Computed values

Crystal; Symmetry; Case; Method; Remark; Result
amorphous InGaZnO4; -; "O atom (neighbours Ga at 1.84 Å (which has 3 O), Zn at 1.95 Å (5 O), Zn at 1.98 Å (5 O); 2.53 Å from the defect) at an O vacancy (charge 0; the missing O was bonded to 1 In, 1 Ga and 2 Zn; nearest metals Ga at 1.5 Å, Zn at 1.7 Å, In at 2.3 Å, Zn at 2.6 Å and Zn at 3.3 Å)"; HSE06 ΔSCF on r²SCAN geometries; "not checked against measurements; a learned potential made the glass"; E_B(O 1s) − ⟨E_B(O 1s, defect-free film)⟩ -1.09 eV
4H-SiC; -; Ni at the Si position (Ni_Si), 4H polytype, charge 0, spin 1, on the hexagonal site of Si, about Cs symmetry, nucleus: Ni with 4 C at 1.95 to 1.97 Å, part of the defect and with the most spin; DD-PBE0 on HSE06 geometries; -; integrated spin magnetization in the atom's Voronoi volume 1.128 electrons
pristine monoclinic HfO₂(001); -; "O atom (in O2; bonded to O, and to 2 Hf of the surface; O-O 1.40 Å, O-surface Hf 2.19 to 2.30 Å) of reacted O3 (split into O2 (on Hf) and O (on Hf and O)), coverage 0.95 per nm²"; r²SCAN ΔSCF on r²SCAN+rVV10 geometries; "not checked against measurements; the surface is metastable, as it has a lower form; other products may be lower"; initial-state part of the O 1s XPS chemical shift relative to oxygen bonded to one neighboring oxygen in O₃ vapor -0.31 eV
O vacancy with added 2 F near the interface of HfO2 on Si(001); -; 0.3 Å into the amorphous HfO2 from interface 1, the upper (001) face of Si against HfO2; HSE06; "one site in one model; the defect moves or rebonds away from this site; a nearby site is lower; not checked against measurements"; "binding energy (positive if bound) relative to 2 separate atoms of interstitial F 6.0 Å into the amorphous HfO2 (Fermi level at the VBM of Si) 2.72 eV; binding energy (positive if bound) relative to 2 separate atoms of interstitial F 6.0 Å into the amorphous HfO2 (Fermi level at mid-gap of Si) 1.59 eV; binding energy (positive if bound) relative to 2 separate atoms of interstitial F 6.0 Å into the amorphous HfO2 (Fermi level at the CBM of Si) 0.47 eV"
hydroxylated α-cristobalite SiO₂(101) with 4.9 single silanols per nm²; -; "reaction O-SiMe2(NMe2)* + H2O2 → O-SiMe(NMe2)(OMe)* + H2O (oxidant's insertion; following O-H* + SiMe2(NMe2)2 → O-SiMe2(NMe2)* + HNMe2; the grafted Si is bonded to one O of the surface), 1.63 nm² cell"; r²SCAN+rVV10; -; "interatomic distance of the newly created Si-O bond in the reaction product 1.63 angstrom; interatomic distance of the newly created C-O bond in the reaction product 1.42 angstrom"
product complex of the gas-phase abstraction Ni(dmap)2 + OH → Ni(CH3N(CH3)CH2C(CH3)O)(dmap) + H2O; -; "doublet; dmap: 1-dimethylamino-2-propoxide"; PBE0-D3(BJ)//ωB97X-D3(BJ); not checked against measurements; H_rel (298 K, separated reactants as zero) -202.9 kJ/mol
freestanding (011)-oriented Hf₀.₅Zr₀.₅O₂ thin film 8 cation layers thick, cut from the ferroelectric orthorhombic Pca2_1 phase; -; polar axis c, Hf and Zr in alternate planes, with 3 H2O taken up on each face per 37 Å² cell; r²SCAN+rVV10; not checked against measurements; "⟨q_Bader⟩ of cations in cation layer 7 (numbered from the surface that P points to) 2.67 e; ⟨q_Bader⟩ of cations in cation layer 8 (numbered from the surface that P points to) 2.68 e"
Sn(NMe2)4 adsorbed on bare W(110); -; coverage 0.88 per nm², intact; r²SCAN+rVV10; at best metastable, as a reacted form is lower in r2SCAN+rVV10; "net Bader charge of the adsorbate -0.79 e; change in work function on adsorption (ΔΦ) -1.16 eV"
reaction Ru(Me-amd)2(CO)2* + H* → Ru(Me-amd)(CO)2* + HMe-amd* on Ru(0001) precovered with 10.1 H per nm²; -; 1.59 nm² cell, HMe-amd: N,N'-dimethylacetamidine, Me-amd: N,N'-dimethylacetamidinate; RPBE//rev-vdW-DF2; "the search may have missed a lower arrangement of the layer; the barrier may be too low, as DFT didn't follow the whole path; DFT didn't follow the whole path"; E_a relative to separately adsorbed reactants 0.71 eV
hydroxylated monoclinic ZrO₂(1̄11) surface with a bridging OH density of 4.5 nm⁻²; -; "reaction O-H* + O-Zr(C5H5)(NMe2)2* → (O)2Zr(C5H5)(NMe2)* + HNMe2 (later ligand exchange; following O-H* + ZrCp(NMe2)3 → O-Zr(C5H5)(NMe2)2* + HNMe2; the grafted Zr is bonded to two O of the surface), 1.33 nm² cell"; HSE06-D3(BJ)//r²SCAN+rVV10; "not checked against measurements; may be largely strain"; "ΔE_rxn (separated products) 0.62 eV; E_rxn, adsorbed final state, no desorption 0.11 eV; energy of desorption of the gaseous product 0.50 eV"
the reaction MoH2(Cp)* → MoH(Cp)* + H* on Mo(110); -; -; r²SCAN+rVV10//rev-vdW-DF2; this method puts whole depositions too far uphill; reaction energy with each species adsorbed separately -0.14 eV
Al(C₂H₅)₃F* dissociation to Al(C₂H₅)₂F* + C₂H₅* on Al₃Ta(110)-Al; -; -; harmonic transition-state theory on r²SCAN+rVV10//rev-vdW-DF2; the same calculation in rev-vdW-DF2 missed its lab check on barriers; "log10 of the forward rate constant in s⁻¹ at 200 °C 6.6; log10 of the forward rate constant in s⁻¹ at 300 °C 7.7; log10 of the forward rate constant in s⁻¹ at 400 °C 8.6; log10 of the reverse rate constant in s⁻¹ at 300 °C, per site at unit coverages 3.6"
bare Cu(111) slab; -; "RuO4 adsorbed on a full inhibitor layer of acetic acid (bound by AcOH → C2H3O2* + ½ H2; 6.7 per nm²), 1.48 nm² cell"; transition-state theory on rev-vdW-DF2//r²SCAN+rVV10; "not checked against measurements; the adsorbed precursor is ionized, so this holds only at about one per cell; with estimated vibrations"; "Arrhenius E_a for molecular desorption at 250 °C 0.61 eV; log10 of the first-order rate constant for molecular desorption in s⁻¹ at 150 °C 8.1; log10 of the first-order rate constant for molecular desorption in s⁻¹ at 250 °C 9.5; log10 of the first-order rate constant for molecular desorption in s⁻¹ at 350 °C 10.4"
amorphous TiO2 with 4.1 OH per nm²; -; (cyclopentadienyl)tris(dimethylamido)hafnium adsorbed, 1.46 nm² cell; transition-state theory on r²SCAN+rVV10; "not checked against measurements; one patch of a glass that a learned potential made; the adsorbed molecule has a nearly broken bond"; "Arrhenius E_a for molecular desorption at 250 °C 1.71 eV; log10 of the prefactor of molecular desorption in s⁻¹ at 250 °C 22.1; log10 of the first-order rate constant for molecular desorption in s⁻¹ at 150 °C 1.7; log10 of the first-order rate constant for molecular desorption in s⁻¹ at 250 °C 5.6; log10 of the first-order rate constant for molecular desorption in s⁻¹ at 350 °C 8.2; log10 of the first-order rate constant for molecular desorption in s⁻¹ at 450 °C 10.1"
an O vacancy in amorphous In-Zn oxide (In:Zn = 2:1); -; 168-atom sample no. 1; HISS + transition-state theory with r²SCAN prefactors; "a learned potential made the glass; not checked against measurements"; "log₁₀(D / cm² s⁻¹) in charge state +2 at 100 °C -13.1; log₁₀(D / cm² s⁻¹) in charge state +2 at 200 °C -10.3; log₁₀(D / cm² s⁻¹) in charge state +2 at 300 °C -8.6; log₁₀(D / cm² s⁻¹) in charge state +2 at 400 °C -7.4"
polar o-ZrO₂ with 6.25% of the cations replaced by Fe and 1.56% of the O sites left vacant as compensation; -; stress-free, one quasi-random Zr30Fe2O63 cell; HSE06; not checked against measurements; direction-averaged optical permittivity 4.71
Ir(111)-(2×2) with 0.25 ML of O in fcc sites; -; "C atom (bonded to 2 H and 2 C; 4.1 Å above the adsorbate-free surface's top heavy atom) of intact adsorbed Ru(EtCp)2, coverage 0.98 per nm²"; r²SCAN ΔSCF on r²SCAN+rVV10 geometries; "not checked against measurements; partly dissociated, with a bond stretched by over 18%"; initial-state part of the C 1s shift (relative to C bonded to 2 H and 2 C in gaseous Ru(EtCp)2, after adding the adsorbate-free surface's work function) 2.00 eV
φ-AgIn₂; I4/mcm; (001) top surface, current in that plane and perpendicular to [100], single crystal with fully diffuse surfaces; r²SCAN + a Boltzmann size-effect model; "not checked against measurements; its bulk resistivity comes from a calculation that missed its lab check"; "ρ_film (5 nm, 295 K) 24.9 μΩ·cm; ρ_film (10 nm, 295 K) 18.3 μΩ·cm; ρ_film (20 nm, 295 K) 15.2 μΩ·cm"
an isolated pair of neutral Mn and Pd atoms; -; lowest electronic state found, classical scattering by the repulsive part of the potential, Mn striking Pd at rest, by laboratory energy; scalar-relativistic r²SCAN; not checked against measurements; "−(1/N)(dE/dx)_n at E = 152 eV 262 eV Å²; −(1/N)(dE/dx)_n at E = 455 eV 498 eV Å²; −(1/N)(dE/dx)_n at E = 1516 eV 936 eV Å²; −(1/N)(dE/dx)_n at E = 4549 eV 1500 eV Å²"
gaseous MoCl2Br2; -; name: dibromodichloromolybdenum; binary-encounter-Bethe (BEB) theory on Hartree-Fock orbitals with an ωB97M-V threshold; "not checked against measurements; Hartree-Fock's electronic state may differ from DFT's"; "total electron-impact ionization cross section Q_ion(70 eV) 17.4 Å²; total electron-impact ionization cross section Q_ion(100 eV) 16.6 Å²; total electron-impact ionization cross section Q_ion(200 eV) 12.9 Å²; total electron-impact ionization cross section Q_ion(500 eV) 7.42 Å²; total electron-impact ionization cross section Q_ion(1000 eV) 4.46 Å²"
NH3 adsorbed on bare Si0.5Ge0.5(100), with buckled dimers (p(2×2)); -; coverage 0.82 per nm², intact; r²SCAN+rVV10; "this method missed its lab check; one random arrangement of the alloy"; ΔE_ads (negative means binding) -1.58 eV
solid In(C17H32N3)(Me)2 (C17H32N3 has SMILES CCN(CC)C(=NC1CCCCC1)[N-]C1CCCCC1); -; molecular crystal, space group C2/c, 2 formula units per primitive cell, hypothetical packing copied from the Al analogue; rev-vdW-DF2; the real compound may be bridged, and far less volatile; "crystal density 1.324 g/cm3; unit-cell length along the unique axis 10.482 angstrom"
reaction Mo(N(CH3)2)4(g) + 4 SiH2I2(g) → MoSi2(s) + 2 SiI4(g) + 4 CH3NCH2(g) + 6 H2(g); -; -; optB88-vdW//rev-vdW-DF2; this method missed its lab check, putting depositions too far uphill; "electronic energy of reaction 1.98 eV; free energy change of the reaction at 200 °C, 1 bar of each gas -2.87 eV; free energy change of the reaction at 300 °C, 1 bar of each gas -3.71 eV; free energy change of the reaction at 400 °C, 1 bar of each gas -4.57 eV"
first intermediate in the aqueous cleavage of the Si-N bond of Si(OH)3-NHSiH3 (a cluster model of silicon nitride) by acid hydrolysis with H3O⁺; -; "3 further explicit waters, etchant at 1 mol/L, associative path; at this point: adduct"; B3LYP-D4/C-PCM; -; interatomic distance r(Si-N) for the bond to the departing group 1.941 angstrom